Calculated properties

r2SCAN+U predicts that Ra6PuO8 (Fm-3m) has an atomic volume of 23.5 Å³ per atom.